Computed values

## BiSbTe₂Se₂ [Cm, #8], P = 1 GPa
PBEsol results
remark: doubtful: the cells may differ in a second way, such as a distortion that only some of them made, so their differences needn't come from the stated change
cell volume per atom: 29.5 Å3/atom

## YRu3AlSn [P-6m2]
HSE06 results
remark: doubtful
electronic density of states near the Fermi level (within about 0.2 eV): 0.581 states/eV per atom

## C₁₄H₈N₂ [P2₁, #4]
TASK results
remark: doubtful: this method may have relaxed the cell to another structure than the given one
average electron effective mass: 2.71 m0

## HfSnS₃Se [Cm, #8], uniaxially strained by -2.4% along [010]
v2-sregTM results
electronic density of states near the Fermi level (within about 0.2 eV): 0.098 states/eV per atom

## Y₃PdIn₅ [P6̄2m, #189], uniaxially strained by +1.5% along [11̄00]
AM05 results
electronic density of states near the Fermi level (within about 0.2 eV): 0.339 states/eV per atom

## In₇AlSb₈ [Pmm2, #25], uniaxially strained by -1.5% along [001]
PBEsol results
remark: doubtful
electronic density of states near the Fermi level (within about 0.4 eV): 0.444 states/eV per atom
strain energy per atom: 1.388 meV atom⁻¹

## Ti₃Co₂Si₃ [Cmcm, #63], uniaxially strained by +1.2% along [010]
r2SCAN results
longest Co bond length in the first coordination shell: 2.332 Å
mean lateral strain ε_lat: -0.346 %

## Ta₂VFe₃ [R3̄m, #166], 120° magnetically ordered state
PBEsol results
remark: doubtful
magnetic moment per atom: 0.00 μB/atom

## C8H6S2 [P21/c]
HSE06+D3 results
calculated band gap: 3.50 eV

## Cd₃HgTe₄ [R3m, #160]
OFR2 results
remark: doubtful: it includes the strain energy of another functional's geometry
heat of formation: -0.39 eV/atom

## akimotoite (magnesium metasilicate) [R3̄, #148]
B3LYP results
calculated band gap: 8.62 eV
expt.: MgSiO3 (enstatite, Pbca): band gap = 8.8 eV (300 K, normal-incidence specular reflectance)

## CdHgO₂ [P4/nmm, #129]
r2SCAN results
ρ_calc: 10.44 g/cc
avg. NN distance r_NN: 2.355 Å
unit-cell parameter a: 3.355 Å
lattice parameter c: 9.746 Å
average nearest-neighbor distance at the 6-coordinate Hg site: 2.418 Å

## Rb₂CaF₂I₂ [I4/mmm, #139]
PBEsol results
unit-cell parameter a: 4.691 Å
lattice parameter c: 18.10 Å
ρ_calc: 4.192 g/cc
avg. NN distance r_NN: 2.789 Å

## MgCdZn2Se2S2 [Cm]
HISS+SOC results
average electron effective mass: 0.19 m0

## SiGe₄ [R3̄m, #166], P = 4.5 GPa
Tersoff (force field) results
cell volume per atom: 21.0 Å3/atom

## HfRuI6 [P-31m]
PBEsol+DMFT results
highest long-lived on-site d-electron moment in the paramagnetic (PM) phase: 0.000 Bohr magnetons
largest unscreened (instantaneous) d-shell local moment: 1.203 Bohr magnetons

## Ta₃Nb₄ [I4/mmm, #139]
r2SCAN results
heat of formation: 0.00 eV/atom

## Ca₂SnN₂ [C2/m, #12]
HSE06 results
heat of formation: -0.47 eV/atom

## In₄P₂AsSb [P3m1, #156]
PBEsol results
remark: without LO-TO splitting
ω_max(Γ): 309 1/cm

## Ba₂SiOSe₃ [P2₁/m, #11]
PBEsol results
cell volume per atom: 29.2 Å3/atom

## Sn₂Ge₃O₈ [C2/m, #12]
r2SCAN results
heat of formation: -1.69 eV/atom

## TiNi₅Cu₂ [I4/mmm, #139], (001) in-plane biaxial strain of +1.6%, no out-of-plane cell relaxation
HSE12 results
electronic density of states near the Fermi level (within about 0.2 eV): 0.199 states/eV per atom
strain energy per atom: 6.596 meV atom⁻¹
average of the two in-plane principal stresses (tension taken as positive): 5.687 GPa

## ScAgV₂O₇ [C2, #5], ε = -2.4% along [100], all other strain components zero
HSE06 results
calculated direct gap E_g,dir: 3.592 eV
strain energy per atom: 4.488 meV atom⁻¹
tension-positive uniaxial stress: -4.012 GPa

## In₂BiSe [P4/mmm, #123]
PET-OMat-S (machine-learned potential) results
heat of formation: -0.18 eV/atom